- H-decorated O vacancy near the interface of amorphous SiO$_{2}$ on amorphous InGaZnO$_{4}$, 5.6 Å into the amorphous SiO2 from interface 2: TASK (remark: one site in one model; the passivant doesn't stay bonded at the defect; the same calculation in HSE06 missed its lab check) +3/+1 trap level above the valence band edge of amorphous InGaZnO$_{4}$ 0.76 eV